DFT (PBEsol) predicts that the Co4Pt3Ni(0 1 0) surface (Immm) (3.7 Å film) has a work function Φ of 5.20 eV.
r2SCAN+D3(BJ) predicts that Mo-site vanadium (site 1 of 2) in ordered W0.5Mo0.5S1.5Se0.5 (Imm2) (1 in 4) has a length of lattice vector a of 3.209 angstrom, a unit-cell edge length b of 24.76 angstrom, a c of 5.551 angstrom, a mean distance between the dopant and its 6 nearest neighbours of 2.354 angstrom and a change in cell volume per atom of -1.210 %.
r2SCAN meta-GGA predicts that a neutral Ta vacancy (8-fold site) in Ta4Ru5Zn (P4/mmm) (40-atom cell) has a N(E) within ~0.4 eV of E_F of 0.548 states/eV per atom.
r2SCAN+SOC gives W-site Nb (Nb_W) (site 1 of 5) in ordered WGe0.2Si1.8 (I4mm) (20% Nb) a N(E) within ~0.4 eV of E_F of 0.176 states/eV per atom.
HSE06 hybrid DFT predicts that ordered PbCdSn2Te0.5S3.5 (Cm) (remark: doubtful: it includes the strain energy of another functional's geometry) has an E_form of -0.41 eV per atom.
HSE06 hybrid DFT predicts that LaAl2Sn2 (Fmmm) has a calculated bandgap of 0.00 eV.
PET-OMat-S (machine-learned potential) predicts that ordered Pd3PtZn0.5Cd1.5 (I4mm) has an atomic volume of 16.3 Å3/atom.
HSE06 hybrid DFT predicts that the BaPdNiZn(11-20) surface (R3m) (6.5 Å film) has a calculated bandgap of 0.00 eV.
DFT (PBEsol) predicts that the (111) surface of Mn8N (Fm-3m) (4.1 Å film) (remark: doubtful) has a N(E) within ~0.2 eV of E_F of 1.072 states/eV per atom, a spin polarisation of the electronic states near the Fermi level of -25.12 % and a largest single-site spin moment (m_max) of 1.601 Bohr magnetons.
HISS predicts that the (100) surface of CuSn2GaO4 (C2/m) (5.6 Å film) has a calculated direct gap E_g,dir of 3.773 eV.
r2SCAN+SOC predicts that LaUAs2 (P4/mmm) has a N(E) within ~0.4 eV of E_F of 1.330 states/eV per atom.
DFT (PBEsol) predicts that the Hg3SSe2(1 0 0) surface (Cmc21) (12.8 Å film) has an ionization energy of 5.39 eV.
SOGGA gives Ta-site Ce (Ce_Ta) in AlB2-type tantalum diboride (25% Ce) a N(E) within ~0.4 eV of E_F of 0.398 states/eV per atom.
HSE06 hybrid DFT predicts that the Sn2MnTe4(1 0 0) surface (C2/m) (13.5 Å film) (remark: doubtful: it includes the strain energy of another functional's geometry) has a surface energy σ of 0.21 J m⁻².
r2SCAN meta-GGA gives MgLa2Pt2Al3 (Cm) a N(E) within ~0.2 eV of E_F of 0.697 states/eV per atom.
r2SCAN+D3(BJ)-ATM gives Ru substituting for Ir in CaIrO4 (P21/c) (1 in 4) a N(E) within ~0.4 eV of E_F of 0.458 states/eV per atom, a spin polarisation of the electronic states near the Fermi level of 45.42 %, a net magnetic moment of the simulation cell (spin only) of 4.995 Bohr magnetons and a largest single-site spin moment (m_max) of 1.012 Bohr magnetons.
r2SCAN meta-GGA predicts that the Pd4P(1 1 0) surface (I41/a) (7.2 Å film) has a N(E) within ~0.2 eV of E_F of 0.477 states/eV per atom.
r2SCAN+rVV10 gives the FeCo3Pd2(10-10) surface (P-3m1) (4.5 Å film) (remark: doubtful: it includes the strain energy of another functional's geometry) a surface energy σ of 2.20 J m⁻².
r2SCAN+rVV10 predicts that La3Pt2NiIn3 (P31m) (remark: doubtful: the average over energy may be far from the value at the Fermi level itself, and can even change the other way) has a N(E) within ~0.4 eV of E_F of 0.637 states/eV per atom.
PBEsol+DMFT predicts that Ni3Sn-type Ti3In has a largest persistent d-electron local moment in the paramagnet of 0.234 Bohr magnetons and a largest instantaneous d-shell magnetic moment of 1.692 Bohr magnetons.
HSE06 hybrid DFT predicts that YHfN2 (R-3m) (remark: doubtful: it includes the strain energy of another functional's geometry) has an E_form of -1.86 eV per atom.
TPSS predicts that Sc-site Ti (Ti_Sc) (site 3 of 3) in ordered Sc0.5In0.5N (P1) (1 in 6) (remark: doubtful: it includes the strain energy of another functional's geometry) has a ΔE_sub of 0.88 eV.
BLYP predicts that titanium(II) sulfide (P-6m2) has a N(E) within ~0.4 eV of E_F of 0.409 states/eV per atom.
DFT (PBEsol) predicts that the ZrCoGe(1 0 0) surface (P4/nmm) (9.5 Å film) has a N(E) within ~0.2 eV of E_F of 0.707 states/eV per atom.
r2SCAN+SOC gives neutral Hf on the Ti site (Hf_Ti) in ordered Hf0.5Ti0.5N (R-3m) (28-atom cell) a N(E) within ~0.4 eV of E_F of 0.372 states/eV per atom.
r2SCAN meta-GGA gives Ti-site In (In_Ti) (site 1 of 6) in Ti5O9 (P-1) (1 in 10) a N(E) within ~0.4 eV of E_F of 0.337 states/eV per atom, a spin polarisation of the electronic states near the Fermi level of 60.14 %, a net magnetic moment of the simulation cell (spin only) of 3 Bohr magnetons and a largest single-site spin moment (m_max) of 0.431 Bohr magnetons.
HISS predicts that a (001) thin film of VCuAl (about 8 Å thick) (remark: doubtful) has a work function Φ of 4.53 eV.
PET-MAD-S 1.6 (machine-learned potential) predicts that Rb2CuAgZn2S4 (C2/m) has an atomic volume of 24.2 Å3/atom.
DFT (PBEsol) predicts that the (11-20) surface of Y2CS (P63/mmc) (3.7 Å film) has a surface energy σ of 1.23 J m⁻².
PET-MAD-S 1.6 (machine-learned potential) predicts that Fr2RbLuF6 (Fm-3m) has an atomic volume of 22.8 Å3/atom.
r2SCAN meta-GGA gives the TaWN(1 0 0) surface (P4/nmm) (7.7 Å film) a calculated bandgap of 0.00 eV.
PET-OMat-S (machine-learned potential) predicts that the neutral In vacancy (V_In) (7-fold site) in Ni3In7 (Im-3m) (40-atom cell, Ni-rich) has a formation energy E_f of 0.78 eV.